Calculated properties

Compound; Space group; Functional; Result
La2Pd3CuSb4; P-4m2; DFT-r2SCAN; "absorptive part of the interband relative permittivity at 3 eV 12; absorptive part of the interband relative permittivity at 5 eV 8.2"
La3AsS2; Immm; r2SCAN+rVV10; "absorptive part of the interband relative permittivity at 0.5 eV 5.2; absorptive part of the interband relative permittivity at 0.75 eV 1.4; absorptive part of the interband relative permittivity at 1 eV 0.81; absorptive part of the interband relative permittivity at 1.25 eV 0.71; absorptive part of the interband relative permittivity at 1.5 eV 0.63; absorptive part of the interband relative permittivity at 2 eV 1.2"
Nb5Rh; Cmmm; DFT-r2SCAN; "absorptive part of the interband relative permittivity at 0.5 eV 98; absorptive part of the interband relative permittivity at 0.75 eV 73; absorptive part of the interband relative permittivity at 1 eV 65; absorptive part of the interband relative permittivity at 1.25 eV 56; absorptive part of the interband relative permittivity at 1.5 eV 48; absorptive part of the interband relative permittivity at 2 eV 34"
Y5AgGa4; P4/mmm; DFT-r2SCAN; "absorptive part of the interband relative permittivity at 3 eV 13; absorptive part of the interband relative permittivity at 5 eV 5.2"
Mo5CrSi2; P-4m2; DFT-r2SCAN; "absorptive part of the interband relative permittivity at 0.5 eV 74; absorptive part of the interband relative permittivity at 0.75 eV 51; absorptive part of the interband relative permittivity at 1 eV 43; absorptive part of the interband relative permittivity at 1.25 eV 31; absorptive part of the interband relative permittivity at 1.5 eV 31; absorptive part of the interband relative permittivity at 2 eV 36"
Zr2Ru5ZnSi2; P4/mbm; DFT-r2SCAN; "absorptive part of the interband relative permittivity at 3 eV 21; absorptive part of the interband relative permittivity at 5 eV 10"
La3Rh4Zn4; Immm; DFT-r2SCAN; "absorptive part of the interband relative permittivity at 3 eV 14; absorptive part of the interband relative permittivity at 5 eV 6.4"
Ca3LaIr2; C2/m; DFT-r2SCAN; "absorptive part of the interband relative permittivity at 0.5 eV 52; absorptive part of the interband relative permittivity at 0.75 eV 43; absorptive part of the interband relative permittivity at 1 eV 31; absorptive part of the interband relative permittivity at 1.25 eV 23; absorptive part of the interband relative permittivity at 1.5 eV 19; absorptive part of the interband relative permittivity at 2 eV 15"
Mo2MnFe3; P63/mmc; DFT-r2SCAN; "absorptive part of the interband relative permittivity at 3 eV 20; absorptive part of the interband relative permittivity at 5 eV 10"
ThHf2N4; Cmcm; DFT-r2SCAN; "absorptive part of the interband relative permittivity at 3 eV 3.7; absorptive part of the interband relative permittivity at 5 eV 6.4"
CaIn2Sb; I-4m2; r2SCAN+rVV10; "absorptive part of the interband relative permittivity at 0.5 eV 87; absorptive part of the interband relative permittivity at 0.75 eV 78; absorptive part of the interband relative permittivity at 1 eV 52; absorptive part of the interband relative permittivity at 1.25 eV 41; absorptive part of the interband relative permittivity at 1.5 eV 30; absorptive part of the interband relative permittivity at 2 eV 33"
BaPt2GeSi; P4/nmm; DFT-r2SCAN; "absorptive part of the interband relative permittivity at 3 eV 5.4; absorptive part of the interband relative permittivity at 5 eV 6.7"